Calculated properties

When a single sulfur solute atom on a substitutional site 1.2 Å below the (110) surface of copper (S shifts off the site during geometry optimization) is calculated with rev-vdW-DF2 (remark: this method missed its lab check on pure metals), the ΔE for host + H2S(g) → host with S replacing one Cu + H2(g) + Cu(s) is -1.16 eV and the energy of the impurity at this site relative to the same kind of site 3.7 Å deep (negative means more stable here) is -1.73 eV.
We ran r2SCAN on r2SCAN+rVV10 geometries on a C atom (in C7H11Ru; bonded to 3 H and C; one of 2 alike) of the adsorbed product of the step O-H* + Ru(EtCp)(dmpd) → O-Ru(dmpd)* + EtCpH (dmpd = 2,4-dimethylpentadienyl) on α-cristobalite SiO2(101) with 4.9 single silanols per nm² (coverage 0.61 per nm²) (remark: the product may have lower forms) and found that its atoms-in-molecules (AIM) charge on C in the ground state is 0.07 e, its q_Bader(C) with the core hole (hole charge included) is -1.10 e, its Bader electrons gained by the adsorbate upon core-hole creation (overestimates the charge transfer) is 0.11 and its CLS_max − CLS_min for C 1s over like atoms (initial state) is 0.09 eV.
When the reaction [C2H3O2]* + MoO2Br2 → Br* + [C2H3O2]MoO2Br at a full inhibitor layer of acetic acid (bound by AcOH + NH2* → C2H3O2* + NH3; 4.3 per nm²), less one molecule per cell, on amorphous Si3N4 with 4.3 NH2 and 4.3 NH per nm² (1.16 nm² cell, gas at 10 Pa) is calculated with transition-state theory on rev-vdW-DF2//r2SCAN+rVV10 (remark: not checked against measurements; from a constrained structure, not a true saddle; its edge-sharing tetrahedra may be unusually reactive; one patch of a glass that a learned potential made; the slab has a lower form; with estimated vibrations), the common logarithm of the forward reaction rate coefficient (per second, from the adsorbed state) at 400 °C is -1.8.
When the reaction O-H* + Ru(EtCp)2 → O-Ru(EtCp)* + EtCpH (Ru(EtCp)2 = bis(ethylcyclopentadienyl)ruthenium) at a full inhibitor layer of ethanol (bound by EtOH + OH* → C2H5O* + H2O; 5.9 per nm²), less one molecule per cell, on a-HfO2 with an OH site density of 6.7 sites/nm² (1.19 nm² periodic slab model) is calculated with optB88-vdW//r2SCAN+rVV10 (remark: not checked against measurements; an unconfirmed saddle; one patch of a glass that a learned potential made), the saddle-point energy relative to the isolated reactants is 1.37 eV, the activation energy from the adsorbed state is 2.53 eV and the ΔETS = ETS(with inhibitor) − ETS(without inhibitor), best site on each surface is 0.97 eV.